| Formula | Space group | Method | Remark | Enthalpy of mixing ΔH$_{mix}$ from the C2/m end members NbP$_2$ and TaP$_2$ [meV atom⁻¹] |
|---|---|---|---|---|
| Ta$_3$NbP$_8$ | P1 | M06-SX | doubtful: it includes the strain energy of another functional's geometry | -0.212 |